Calculated properties

Calculations on YZrB4 (P6/mmm) with r2SCAN meta-GGA yield a width of the hyperbolic energy window of 0.00 eV, a chroma of 5, a L* of 71, an a* value of -4, a b* of -2.4 and a smallest eigenvalue of the plasma frequency tensor of 4.82 eV.
Calculations on SnSe2 (Fd-3m) (temperature: 600) with Boltzmann equation in r²SCAN yield a κl,avg (600 K, phonon BTE, r2SCAN) of 1.87 W/(m K), a lowest directional κL at 600 K (r2SCAN, phonon BTE) of 1.87 W/(m K), a ratio of κL in the most conductive direction to that in the least conductive at 600 K (Boltzmann transport, r²SCAN) of 1.00 and a r2SCAN Boltzmann-equation mean phonon linewidth relative to frequency at 600 K of 3.68 %.
With r2SCAN meta-GGA, we obtain for V3Sn (Cmcm) a net magnetic moment μ of 0.14 μB per atom.
With HSE06 hybrid DFT, we obtain for Ag2BeGeO4 (Pc) a theoretical Eg (direct) of 2.48 eV.